First-principles data

Crystal	System	Method	Remark	³⁵Cl principal hyperfine coupling constant of smallest magnitude [MHz]	³⁵Cl HFC tensor principal component (intermediate in magnitude) [MHz]	Largest-magnitude principal value of the ³⁵Cl hyperfine tensor [MHz]
monoclinic ZrO2	Cl-Ca pair (Cl_{O}–Ca_{Zr}), charge 0, spin 1/2, on the O site with 3 Zr at a mean 2.09 Å, about C1 symmetry, nucleus: Cl with 3 O at 2.43 to 2.68 Å, 3 Zr at 2.48 to 2.87 Å and 1 Ca at 2.59 Å, part of the defect, 2.43 Å from the atom with the most spin	HSE	this charge is never the stable one; the isotropic part lacks core polarization; in a test radical the isotropic part was over 25% off the all-electron value	29.8	29.9	110